Computed values

compound	space group	system	theory	result
Cd3SSeTe	P3m1	(11-20) surface, 8.7 Å film	GGA-PBEsol	mean nearest-neighbour distance 2.565 Å; separation of the film's two opposite outermost atomic planes 7.494 Å; shortest interatomic distance 2.457 Å
IrCo5	Cmmm	(010) surface, 21.0 Å film	GGA-PBEsol	WF 4.74 eV